Simulation summary

GeTe, 2D form
functional: PET-OMAD-S (machine-learned potential)
remark: without LO-TO splitting
maximum zone-center phonon frequency (no LO-TO splitting): 184 cm-1